DFT results

Crystal & Space group & Theory & Result \\
\hline
C3 Ta2 Zr1 & Immm & r²SCAN & net magnetization 0.0 μ_B/atom \\
Al10 Mg1 O16 & C2/m & r²SCAN & net magnetization 0.0 μ_B/atom \\
Au2 Pd1 Ti1 & Pmmn & r²SCAN & cell volume per atom 16 A^3/atom \\
N2 Se1 U2 & P-3m1 & r²SCAN & heat of formation -1.8 eV per atom \\
Pd3S8 & R-3 & r²SCAN & K_0 76 GPa \\
TiBe & Pm-3m & GGA-PBEsol & net magnetization 0.0 μ_B/atom \\
K4Sr(CN2)3 & Im-3m & diffusion Monte Carlo on cohesion (with LDA's fixed nodes, against r²SCAN+rVV10) & DMC correction to the cohesive energy -0.09 eV per atom \\
Ir4 Sr1 Th1 & F-43m & r²SCAN & K_0 193 GPa \\